- Si(111), with one F on each top Si atom, etch step (*Si)SiF3 + HCl(g) → *SiH + SiClF3(g) (HCl breaking the last Si-Si back bond; once the site has reacted with 2 F2), 1.15 nm² cell: transition-state theory on RPBE//r²SCAN+rVV10 (remark: r2SCAN+rVV10 missed its lab check on barriers; a lower path may exist; an adsorbed atom starts beneath the surface; other bonds change too) log10 of the reaction rate per free site in s⁻¹ from the gas phase at 1 Torr and 25 °C -32.9, log10 of the reaction rate per free site in s⁻¹ from the gas phase at 1 Torr and 250 °C -17.6, log10 of the reaction rate per free site in s⁻¹ from the gas phase at 1 Torr and 600 °C -9.3
- free-standing (210) slab of antipolar orthorhombic (Pbca) Hf₀.₅Zr₀.₅O₂ with 5 cation layers, hkl relative to a 10.0 Å × 5.2 Å × 5.1 Å cell, alternating Hf and Zr cation planes, unpassivated: r²SCAN+rVV10 (remark: the same calculation in HSE06 missed its lab check; the k-mesh can miss a band edge) IP (bulk VBM, higher-vacuum-level side) 6.49 eV, bulk-based ionization potential (IP) of the surface with lower E_vac 6.29 eV
- Nb3Cl7 (space group Cmce): r²SCAN+rVV10//rev-vdW-DF2 (remark: not checked against measurements) ΔHf(298 K) from Nb(s) and Cl₂(g, 1 bar), harmonic approximation -1.588 eV per atom
- gaseous BMe2(NEtMe)⁺, doublet, cation of: (ethylmethylamino)dimethylborane: ωB97X-D3(BJ) Hirshfeld partial charge on boron 0.26 e, stockholder (Hirshfeld) charge on each methyl ligand 0.05 e, Hirshfeld group charge of the methylethylamido (NMeEt) ligand 0.64 e, Hirshfeld ρs(B) 0.03, Hirshfeld spin population on each methyl ligand 0.04, NEtMe spin population (Hirshfeld) 0.88
- low-density non-crystalline InGaZnO₄ (mass density 5.24 g/cm³), O atom (neighbours Ga at 1.87 Å (which has 5 O), Zn at 1.96 Å (4 O), In at 2.10 Å (5 O)), quenched sample no. 4, free of defects: r2SCAN (remark: not checked against measurements; a learned potential made the glass) initial-state O 1s binding energy relative to the average for oxygen in the defect-free film -0.46 eV
- the gas-phase ion-pair formation e⁻ + SiH2ClI → SiHClI⁺ + H⁻ + e⁻: CCSD(T)//ωB97X-D3(BJ) (remark: not checked against measurements) thermochemical onset at 0 K 10.61 eV
- the gas-phase dissociative electron attachment e⁻ + InMe(NHMe) → InMe⁻ + NHMe: ωB97M-V//ωB97X-D3(BJ) (remark: not checked against measurements) thermochemical onset at 0 K 1.20 eV
- O vacancy in amorphous In–Ga–Zn–O with a cation ratio In:Ga:Zn of 2:1:2, 161-atom cell, configuration 2: r2SCAN (remark: a learned potential made the glass; not checked against measurements) all-O-site mean energy relative to the global minimum found, q = +2, each site only locally optimized 1.69 eV, energy standard deviation over every O site, q = +2, local relaxation only 0.68 eV